Calculations on the transition state of the gas-phase ligand exchange WO(CH3)3Cl + Al(CH3)3 → WO(CH3)4 + Al(CH3)2Cl (singlet path) with ωB97X-D3(BJ) yield a bond-forming Al···Cl distance of 3.31 Å and a Mayer's bond order for the nascent aluminum-chlorine bond of 0.05.

Calculations on a Si dangling bond (backed by three Si, a model of the Pb1 centre) near the interface of structural model 2 of the Si(001)/SiO2 interface (1.1 Å into the Si from interface 2, total charge 0, reaction: Si• + H2 → Si-H + H) with RPBE (remark: one path at one site in one model; the same calculation in HSE06 missed its lab check) yield a ΔE_rxn (separated reactants → separated products) of 1.46 eV.

Calculations on the reaction S(g) → S(surface) on TiN (100) surface, bare before adsorption, with 11.2 × 10¹⁴ S atoms/cm² adsorbed (0.71 nm² supercell) with rev-vdW-DF2//r²SCAN+rVV10 (remark: not checked against measurements; a rebuilt layer, which a real surface needn't reach) yield an integral reaction energy at this coverage, averaged from zero coverage of -3.53 eV.

With rev-vdW-DF2, we obtain for an ordered monolayer of the phosphonic acid C11H26NO3P (R-PO(OH)2 → RPO3H* + H*, R = 11-aminoundecyl, H* on a surface anion) on clean monoclinic HfO2(001) (3.79 molecules/nm², 1 per cell) a number of gauche defects in the tails of 0 per cell, an average number of bonds to the surface of 3 per molecule and a mean bond length between adsorbate O and surface Hf of 2.29 Å.

With r²SCAN+rVV10//rev-vdW-DF2, we obtain for the reaction HCOOH* → HCO* + OH* on Mo(321) precovered with 1.2 C6H6 per nm² (1.67 nm² cell) (remark: the same calculation in rev-vdW-DF2 missed its lab check on clean surfaces' barriers) an intrinsic activation energy of the surface step, from the adsorbed reactant of 0.28 eV and a reverse activation energy relative to the separately adsorbed products of 2.11 eV.

With r²SCAN+rVV10, we obtain for an N atom (in C4H11N2Sb; bonded to 2 C and Sb) of the adsorbed product of the step O-Sb(NMe2)2* + H → O-Sb(NMe2)(NMeCH2)* + H2 (earlier: Sb(NMe2)3 binds at O-H and loses NMe2 as HNMe2) on OH-terminated α-cristobalite SiO2(101) bearing 4.9 single Si–OH groups per square nanometer (adsorption density 0.61 nm⁻²) (remark: the product may have lower forms) a distance from N to its nearest bonded C neighbour of 1.36 Å, a longest N–C bond length of 1.45 Å, a N-Sb bond distance of 2.03 Å and a height above the topmost non-hydrogen atom of the adsorbate-free surface of 2.0 Å.

With ωB97X-D3(BJ), we obtain for the reactant complex of the gas-phase ligand exchange SiF4 + Si(CH3)3(N(CH3)2) → SiF3N(CH3)2 + SiF(CH3)3 (2S+1 = 1) a r(Si–F) for the bond made in the reaction of 2.95 Å and a silicon-fluorine bond order from Mayer analysis for the bond that the reaction forms of 0.03.

With LAK on r²SCAN geometries, we obtain for an In atom (bonded to 6 O; 3.47 Å from the defect) at an O vacancy holding one H (charge +1; as H on metal; the missing O was bonded to 3 In and 1 Zn; nearest metals In at 2.3 Å, In at 2.4 Å, In at 2.4 Å, Zn at 2.7 Å and In at 2.9 Å) in indium zinc oxide (amorphous, 2 In per 1 Zn) (remark: such values missed their lab check, which had only other elements; a learned potential made the glass; the structure isn't a minimum in HSE06; includes a lasting rearrangement of the glass) a C_Q(¹¹⁵In) of -192 MHz.

Calculations on O on N's site in wurtzite AlN (space group P63mc) (charge -1, Cs symmetry) with HSE06 at r²SCAN's lattice yield a minimum O-Al bond distance at the defect site of 1.751 Å.

With r²SCAN+rVV10, we obtain for a free-standing (001) film of 6 cation layers cut from antipolar orthorhombic (Pbca) HfO2 (indexed on a 10.0 × 5.2 × 5.0 Å cell, bare, doped with 2 La for Hf and 1 O vacancy per 52 Å² cell, dopants in the second cation layer) (remark: not checked against measurements; includes a lasting rearrangement of the host) a La doping energy ΔE with uptake of La2O3 (hexagonal) and release of HfO2 (monoclinic) of 0.207 eV per La and a vacuum-level offset of the doped film minus that of the undoped film (dopant-side face relative to the opposite face) of -0.51 eV.

Calculations on gaseous CF3Br (name: bromotrifluoromethane) with binary-encounter-Bethe (BEB) theory on G0W0 levels//ωB97X-D3(BJ) (remark: this method missed its lab check) yield a peak value of the total electron ionisation cross-section Q_ion of 8.52 Å².

Calculations on the aqueous cleavage of the Ti-O bond of TiF3-OSi(OH)3 (a cluster model of a silicate of Ti) by F⁻ (3 further explicit waters, etchant at 1 mol/L, a path on which the metal first binds the new group) with B3LYP-D4/C-PCM (remark: this method missed its lab check; the metal has fewer neighbors than in many solids, so may react far more easily than its film; the metal may hold too few waters; ωB97M-V's barriers on metals are below measured ones; forms with a further bridge, which can be much lower, were left out) yield a Gibbs free energy at 25 °C of the upper point relative to the lower point (points taken from the ωB97M-V barrier) of 40.4 kJ/mol.

With DFT (r2SCAN), we obtain for the 14 non-hydroxyl O atoms (those within 4 Å of the defect) at interstitial H (charge -1; as a hydroxyl; nearest metals Zn at 2.5 Å, Ga at 2.5 Å, Ga at 2.5 Å, Ga at 2.6 Å and Ga at 2.8 Å) in gallium zinc oxide (amorphous, 5 Ga per 1 Zn) (remark: not checked against measurements; a learned potential made the glass; metals trap two of the electrons; includes a lasting rearrangement of the glass; without the cell's charged background, about 0.2 eV higher per unit of positive charge) an initial-state contribution to the mean oxygen 1s binding-energy shift from the same atoms in the absence of the defect of -0.16 eV.

Calculations on the reaction chd* → cyclo[CH2CHCHCHCHCH]* + H* on Ru(0001) precovered with 11.8 H per nm² (1.02 nm² cell, chd: 1,3-cyclohexadiene) with rev-vdW-DF2 (remark: this method missed its lab check on clean surfaces' barriers; any barrier to entering the layer is left out) yield a transition-state energy referenced to the vapor-phase reactant of -1.47 eV.

With rev-vdW-DF2 on r²SCAN+rVV10 geometries, we obtain for the reaction Si-Si + H2 → Si-H + H-Si of one molecule with one Si-Si bond in SiOₓ glass (x = 1.75, simulated as Si40O70) (reaction at one typical bond 2.35 Å long, with 3 O and 1 Si around the attacked silicon and 3 O and 1 Si around the outgoing one, whose remaining bonds lie 105°, 112° and 116° from the reacting bond) (remark: barely checked against measurements; the glass is a bond-switching model; other bonds change too; probably about 0.2 eV too low, to judge by coupled cluster on molecules) a relative TS energy ΔE_TS (w.r.t. the gas-phase reactant and guest-free glass) of 2.80 eV and a reaction barrier measured from the molecule's most stable state beside the bond of 2.89 eV.

Calculations on an F atom (bonded to 3 In of the surface) of reacted MoF6 (split into F5MoO (with O from the slab, on In) and F (on In)) on bixbyite-phase In2O3 (111) surface after fluorination (3.4 × 10¹⁴ bridging F atoms/cm²) (adsorption density 0.56 nm⁻²) with r²SCAN ΔSCF on r²SCAN+rVV10 geometries (remark: not checked against measurements; other products may be lower) yield a F 1s binding energy minus that of F bonded to Mo in gaseous MoF6 of -2.90 eV, an initial-state component of the F 1s binding energy shift with respect to F bound to Mo in gaseous MoF6 of -1.60 eV and a core-hole screening part of the F 1s CLS relative to F bonded to Mo in an isolated MoF6 molecule of -1.30 eV.

Calculations on hydroxylated bixbyite Y2O3(111) (3.1 bridging OH/nm²) after adsorption of 1.0 HF/nm² (1.94 nm² supercell) with r²SCAN+rVV10 (remark: a rebuilt layer, which a real surface needn't reach) yield a N_broken (back bonds, per cell) of 2.

With hybrid DFT (HSE06), we obtain for a Cd_{Sn} center in tetragonal rutile tin dioxide (total magnetic moment 1 μB for q = -1 and 0 μB for q = -2) (remark: such values missed their lab check) a structural relaxation energy of the q = -1 state from the atomic positions of the q = -2 state of 0.61 eV, a dimensionless Huang–Rhys coupling constant S for the defect relaxing in charge state -1 from its charge -2 geometry of 12, a 1D effective phonon energy ħΩ, charge -1, -1/-2 CCD of 39 meV, a structural relaxation energy of the q = -2 state from the atomic positions of the q = -1 state of 0.66 eV, a dimensionless Huang–Rhys coupling constant S for the defect relaxing in charge state -2 from its charge -1 geometry of 13 and a 1D effective phonon energy ħΩ, charge -2, -1/-2 CCD of 42 meV.

Calculations on the V_{Ga}–N_{O} pair in beta-gallium oxide (space group #12) (Ga site with 4 O neighbours at a mean 1.84 Å and O site with 3 Ga neighbours at a mean 1.87 Å, magnetic moment 2 μ_B at q = 0 and 1 μ_B at q = -1) with hybrid DFT (HSE06) (remark: one charge is never the lowest (negative U)) yield a generalised configuration coordinate offset ΔQ between the 0 and -1 charge states of 4.28 amu^½ Å and a max. atomic displacement, 0/-1 of 0.38 Å.

With RPBE//rev-vdW-DF2, we obtain for MoF5(ads) → MoF4(ads) + F(ads) on Mo3Si(110) (Si termination, Cl precoverage 7.4 nm⁻²) (supercell area of 1.35 nm²) (remark: the layer rearranges into a higher form than its reference, and a lower one may exist; it may split as it lands; the saddle has no imaginary mode on a rigid slab; the reactant is unbound in this method, so this means little) an intrinsic activation energy of the surface step, from the adsorbed reactant of 0.49 eV.

With LAK on r²SCAN geometries, we obtain for a Zn atom (bonded to 4 O; 3.17 Å from the defect) at interstitial H (charge -1; as a hydroxyl; nearest metals Zn at 2.3 Å, In at 2.6 Å, Ga at 2.8 Å, In at 2.9 Å and Zn at 3.0 Å) in amorphous In-Ga-Zn-O (In:Ga:Zn = 5:1:3) (remark: such values missed their lab check; a learned potential made the glass; it may ionize in a larger cell; metals trap two of the electrons, and in HSE06 such forms are almost never as stable as charge +1) a C_Q(⁶⁷Zn) of -14.0 MHz.

Calculations on the Y_{Zr}–La_{Hf} pair in HfZrO4 (HZO) (space group #7) (ordered alloy, ground-state structure in each charge state) with DFT (r2SCAN) (remark: not checked against measurements) yield a lowest principal value of the force dipole tensor at defect charge q = 0 (positive when it dilates the crystal) of 23.0 eV, an intermediate principal elastic dipole component, charge 0 (sign convention: positive = expansive) of 27.3 eV and an elastic dipole tensor, max. principal value (q = 0, > 0 for expansion) of 33.9 eV.

Calculations on interstitial Cl in 4H-SiC (space group P63mc) (4H polytype, charge +1, no free-carrier scattering, 1e20 defects/cm³) with HSE06 (partly with r²SCAN force constants) + T-matrix and Boltzmann transport (remark: the same calculation in r2SCAN missed its lab check on dopants that give free carriers; the defect's scattering is probably a little low) yield a κ_L (⊥ c, 300 K) of 231 W/m·K and a lattice contribution to the thermal conductivity in the c direction at 300 K of 201 W/m·K.

Calculations on the second saddle point along the reaction coordinate for Si–O cleavage by OH⁻ in water (SiO2 modeled as a Si(OSiH3)(OH)2-OSiH3 cluster) (6 further explicit waters, etchant at 1 mol/L, associative path; at this point: Si-O breaks) with B3LYP-D4/C-PCM yield a Si–O distance to the leaving group of 2.302 Å and an unsigned wavenumber of the imaginary mode of 208 cm^-1.

With hybrid DFT (HSE06), we obtain for the F_{i}–Sn_{Ga} pair in wurtzite gallium nitride (charge +1, spin 1/2, about C1 symmetry, nucleus: F with 1 Ga at 1.90 Å, 1 N at 2.16 Å and 1 Sn at 2.23 Å, part of the defect, 2.16 Å from the atom with the most spin) (remark: in a test radical the isotropic part was over 25% off the all-electron value) a Fermi contact hyperfine constant for ¹⁹F of 325 MHz and an anisotropic ¹⁹F hyperfine constant b (A∥ = a + 2b) of 117 MHz.

With RPBE//rev-vdW-DF2, we obtain for SiHI2 adsorbed on Si-terminated CoSi2(111) precovered with 1.8 PF3 per nm² (1.12 nm² cell) (remark: the same calculation in rev-vdW-DF2 missed its lab check on clean surfaces) a formation energy taking HI(g), SiH4(g) and H2(g) as reference states of -1.54 eV.

Calculations on the reaction F(g) → F(surface) on initially clean Rh(100) after adsorption of 20.9 F atoms per nm² (1.15 nm² supercell) with rev-vdW-DF2//r²SCAN+rVV10 (remark: r2SCAN+rVV10 missed its lab check; a rebuilt layer, which a real surface needn't reach; its electronic state is in doubt; r2SCAN+rVV10's magnetism here may be an artefact) yield an integral reaction energy at this coverage, averaged from zero coverage of -3.44 eV.

With r²SCAN on HSE06 geometries, we obtain for the Si_{Ge}–Hf_{Ge} pair in alpha-quartz germanium dioxide (charge +1, spin 1/2, about C1 symmetry, nucleus: Ge with 4 O at 1.73 to 1.74 Å, 4.4 Å from the atom with the most spin) (remark: HSE06, which gave the structure, may spread the hole too far) a C_Q(⁷³Ge) of 9.06 MHz and a N↑ − N↓ in the atom's Voronoi cell of -0.002 electrons.

Calculations on a Co_{Ti} center in anatase (titanium dioxide) (N↑ − N↓ equivalent to 1 μB at q = 0 and 2 μB at q = -1, higher-lying local minimum at q = -1) with HISS (remark: the same atoms are lower as another defect; a lower electronic state was found; such values missed their lab check) yield a luminescence band width at 0 K for capture of an electron by the defect with charge 0 of 0.60 eV.

Calculations on the etch step (*N)3SiF + HCl(g) → (*N)2SiClF + *NH (HCl breaking the Si-N back bond) on a-Si3N4 with 4.3 NH2/nm² and 4.3 NH/nm² (at the Si atom initially bonded to one F (1.61 Å) and three N (1.74, 1.74, 1.75 Å), 1.74 Å bond cleaved, 1.16 nm² surface cell) with RPBE//r²SCAN+rVV10 (remark: r2SCAN+rVV10 missed its lab check on barriers; a higher saddle may lie on the way; its edge-sharing tetrahedra may be unusually reactive; one patch of a glass that a learned potential made; one site of one small amorphous model; the saddle covers only a later part of the step; the surface is metastable, as it has a lower form) yield a barrier height relative to the separated reactants of 1.78 eV.

Calculations on an O atom (of a hydroxyl; neighbours Ga at 1.98 Å (which has 5 O), Zn at 1.98 Å (4 O), Zn at 2.00 Å (4 O); H at 1.019 Å; 1.02 Å from the defect) at interstitial H (charge +1; as a hydroxyl; nearest metals Zn at 2.3 Å, Ga at 2.3 Å, Zn at 2.4 Å, Ga at 2.6 Å and Ga at 2.6 Å) in gallium zinc oxide (amorphous, 1 Ga per 1 Zn) with LAK ΔSCF on r²SCAN geometries (remark: a learned potential made the glass; without the cell's charged background, about 0.2 eV higher per unit of positive charge) yield an oxygen 1s core-level binding energy minus its mean value in the film without defects of 1.11 eV.

With G0W0@ωB97X-D3(BJ)//ωB97X-D3(BJ), we obtain for gaseous SnH2(tBu) (name: (tert-butyl)dihydridotin) (remark: not checked against measurements) an IE of occupied level 7, numbered from the top with degenerate levels merged of 13.3 eV, an IE of occupied level 8, numbered from the top with degenerate levels merged of 13.8 eV, an IE of occupied level 9, numbered from the top with degenerate levels merged of 14.5 eV, an IE of occupied level 10, numbered from the top with degenerate levels merged of 14.9 eV, an IE of occupied level 11, numbered from the top with degenerate levels merged of 15.2 eV and an IE of occupied level 12, numbered from the top with degenerate levels merged of 16.4 eV.